First-principles data

Crystal; Symmetry; Theory; Result; measured
C5H6AgNO3; #14; r2SCAN+rVV10 shifted to the HSE06 gap; "zero-frequency electronic refractive index 1.73; ε_∞ 2.98; real part of the complex refractive index at 589 nm 1.75; zero-frequency electronic birefringence Δn(0) 0.129; birefringence value (Δn) at λ = 589 nm 0.141; Abbe number (ν_d) 42"; -
ordered Mg0.5Cd0.5S; #31; r2SCAN meta-GGA; "bulk modulus divided by modulus of rigidity 2.74; longitudinal acoustic velocity 4.60 km s⁻¹; shear wave velocity 2.28 km s⁻¹; mean sound velocity v_m 2.56 km s⁻¹; Θ_D 272 K; minimum lattice contribution to the thermal conductivity 0.65 W/m·K"; -
Lu2SiO5; P21/c; r2SCAN meta-GGA; elastic tensor component C46 -5.0 GPa; -
Zr3MgN; #63; r2SCAN meta-GGA; atomic volume 18.7 A^3/atom; -
InLa2Ge; #38; r2SCAN meta-GGA; calculated band-gap energy 0.00 eV; -
SnMnSr2Se5; #36; r2SCAN+rVV10; "effective electron mass in the c direction 0.21 m₀; effective electron mass in the a direction 0.22 m₀; effective electron mass in the b direction 0.30 m₀"; -
Sr4As3; #55; r2SCAN+rVV10 shifted to the HSE06 gap; "zero-frequency electronic refractive index 2.79; ε_∞ 7.76; real part of the complex refractive index at 589 nm 3.31; zero-frequency electronic birefringence Δn(0) 0.089; birefringence value (Δn) at λ = 589 nm 0.051; direct absorption onset at α = 1 μm⁻¹ 1.90 eV"; -
SrPd4Zn6; P-6m2; r2SCAN meta-GGA; "intensity reflection coefficient at 450 nm 60 %; intensity reflection coefficient at 550 nm 76 %; intensity reflection coefficient at 633 nm 85 %; intensity reflection coefficient at 650 nm 85 %"; -
KSF5; Cc; r2SCAN meta-GGA; "V_zz at the K nucleus 0.80 ×10²¹ V/m²; η of the EFG at K 0.61; K NQCC (absolute value) 1.17 MHz; K NQR frequency ν_NQR (highest line) 0.621 MHz; V_zz at the S nucleus -14.6 ×10²¹ V/m²; η of the EFG at S 0.01"; -
ScBi3S6; #11; r2SCAN shifted to the HSE06 gap + SOC; "zero-frequency electronic refractive index 3.41; ε_∞ 11.7; real part of the complex refractive index at 589 nm 4.17; zero-frequency electronic birefringence Δn(0) 0.082; birefringence value (Δn) at λ = 589 nm 0.231; direct absorption onset at α = 1 μm⁻¹ 1.40 eV"; -
Co2Ni; Pnma; r2SCAN meta-GGA; "3d orbital population per Co atom (occupied states) 7.7; normalized first moment of the occupied Co 3d projected density of states about E_F -2.97 eV; 3d orbital population per Ni atom (occupied states) 8.8; normalized first moment of the occupied Ni 3d projected density of states about E_F -2.33 eV"; -
alpha-Pt12Si5; -; r2SCAN meta-GGA; "shear modulus 46.0 GPa; Young's modulus 129 GPa; lateral contraction ratio ν 0.40; D_calc 16.4 g cm⁻³; incompressibility K 219 GPa; elastic anisotropy (universal index) 1.1"; density = 16.83 g/cm³ (α, high-temperature, Pt12Si5 type)